Calculated properties

1. Si2C3 (I-4m2, tetragonal): PET-OMat-S (machine-learned potential) mean atomic volume 9.5 Å^3/atom
2. wolfram (W) (P6/mmm, hexagonal): GAM lowest zone-center optical phonon frequency (negative if imaginary) -237.7 1/cm
3. Sc3In3GaN7 (R3m, rhombohedral), under biaxial strain of -0.5% in the (0001) plane: PBEsol (remark: doubtful) mean electronic dielectric constant ε_∞ 10.19, long-wavelength index of refraction (isotropic average) 3.193
4. MgCu4Tl (F-43m, cubic): HSE06 formation energy from the elements -0.04 eV per atom
5. Ga5PAsSb3 (R3m, rhombohedral), +0.5% [11-20] uniaxial strain: PBE0 mean atomic volume 25.9 Å^3/atom
6. K2Mg2SbBi (P4mm): PET-OMat-S (machine-learned potential) (remark: without LO-TO splitting) ω_max(Γ) 245 1/cm
7. cubic double perovskite strontium aluminum tantalate, +2.4% [001] uniaxial strain: HSE06 lowest zone-center optical phonon frequency (negative if imaginary) -39.92 1/cm
8. HfZr3Pt2 (P4mm, tetragonal): LDA formation energy from the elements -0.75 eV per atom
9. BaSrPdAg (Amm2, orthorhombic), under biaxial strain of -1% in the (001) plane: PBEsol (remark: without LO-TO splitting) ω_max(Γ) 127 1/cm
10. Ta2PdRh3Al2 (I4mm, tetragonal): PET-OMAD-S (machine-learned potential) arithmetic mean of the Voigt and Reuss shear moduli 99.98 GPa, modulus of elasticity (Hill average) 258.4 GPa, highest Γ-point phonon frequency of the simulation cell 355.4 1/cm, ΔE_mix vs. P4/mmm TaRh2Al and P4/mmm TaPd2Al -4.689 meV atom⁻¹, isotropic Poisson ratio (VRH) 0.292, polycrystalline longitudinal sound velocity 5.330 km s⁻¹
11. Zn6HgS6Se (R3m, rhombohedral): r2SCAN+rVV10 formation energy from the elements -0.88 eV per atom
12. HgCdSe2 (Pmc21): r²SCAN formation energy from the elements -0.50 eV per atom
13. ZrCuSiP (P4/nmm, tetragonal): r²SCAN average DOS within approximately ±0.2 eV of the Fermi level 0.157 states/eV per atom
14. AgZr6Al (P4/mmm, tetragonal): r²SCAN formation energy from the elements -0.15 eV per atom
15. Ba2SrAu (P4/mmm, tetragonal): BEEF-vdW calculated band gap 0.00 eV
16. InAlN2 (R3m), +1.6% biaxial strain in the (10-10) plane, other dimensions held: HSE06 calculated smallest direct gap 1.742 eV; vs measured: Al0.5In0.5N (alloy, wurtzite, P63mc): optical gap 2.56 eV (film, sputtered on sapphire, degenerate n-type 10^20-10^21 cm-3, Burstein-Moss shifted)
17. SrIrCuZn (R3m, rhombohedral), -1% [1-100] uniaxial strain: PBEsol+SOC average DOS within approximately ±0.2 eV of the Fermi level 0.445 states/eV per atom, mean Fermi velocity ⟨v_F⟩ 4.456 10⁵ m/s
18. Cs2SrSn2Se3S (Cm, monoclinic): HSE06 highest Γ-point phonon frequency of the simulation cell 233.2 1/cm, ΔE_mix vs. C2/m Cs2SrSn2Se4 and C2/m Cs2SrSn2S4 3.806 meV atom⁻¹
19. beta-hafnium molybdate, ε_biax = +2% in the (001) plane, all other strains zero: PET-OMAD-S (machine-learned potential) strain energy 7.728 meV atom⁻¹, mean in-plane normal stress in the tension-positive convention 4.614 GPa
20. Cd2MgS2Te (Imm2, orthorhombic): mBEEF formation energy from the elements -0.89 eV per atom
21. CoNiP (P4/nmm): r²SCAN density ρ 7.514 g/cc, mean nearest-neighbor separation 2.152 Å, lattice constant a 3.449 Å, c-axis lattice parameter 5.521 Å, mean first-shell distance ⟨R⟩ for the Ni site 2.132 Å
22. Cu5AgO2 (Cm): MACE-MPA-0 (machine-learned potential) compression modulus 95 GPa
23. CuAg2SnSe4 (I-4, tetragonal): PBEsol formation energy from the elements -0.18 eV per atom
24. HfTaNbC2 (Imm2), -2% biaxial strain in the (001) plane: HSE06 calculated band gap 0.00 eV